crystal & space group & case & theory & remark & result \\
\hline
In3Al2N5 & R-3m & neutral In vacancy (site 2 of 2), 40-atom cell & GGA-PBEsol & doubtful: the moment doesn't fit the electron count, so bands are partly filled on this k-mesh & net spin magnetic moment per cell 0.706 Bohr magnetons; highest spin moment of any atom 0.047 Bohr magnetons \\
orthorhombic Cd$_{2}$HgS$_{2}$Se & Imm2, no. 44 & (0 1 0) facet, 8.4 Å thin film & mBEEF & - & EA 4.54 eV \\
trigonal Ta$_{2}$N & P$\bar{3}$1m, no. 162 & (11$\bar{2}$0) facet, 7.9 Å thin film & PET-OMAD-S (machine-learned potential) & - & surface formation energy 3.14 J m-2 \\
Gd2Pd6In & P-3m1 & - & r²SCAN & - & D(E) averaged from about 0.4 eV below to about 0.4 eV above E$_{F}$ 0.352 states/eV per atom; spin polarization around the Fermi energy 5.73 %; Hill shear modulus 23.92 GPa; aggregate Young's modulus Y (VRH) 67.18 GPa; single-crystal elastic constant C11 183.6 GPa; single-crystal elastic constant C12 85.16 GPa \\
monoclinic Ti$_{4}$Mo$_{3}$ & Cm, no. 8 & - & GGA-PBEsol & - & heat of formation -0.10 eV per atom \\
tetragonal TaNb$_{4}$Ge$_{3}$ & I4/mcm, no. 140 & (1 0 1) facet, 9.1 Å thin film & r²SCAN & - & D(E) averaged from about 0.2 eV below to about 0.2 eV above E$_{F}$ 0.552 states/eV per atom \\
monoclinic Cu$_{2}$CdIn$_{2}$Se$_{5}$ & Cm, no. 8 & (0 1 0) facet, 8.3 Å thin film & HSE12 & - & calculated E$_{g}$ 1.72 eV \\
tetragonal FeAl$_{3}$ & P4$_{2}$/mnm, no. 136 & (0 0 1) facet, 6.3 Å thin film & GGA-PBEsol & - & surface formation energy 2.29 J m-2 \\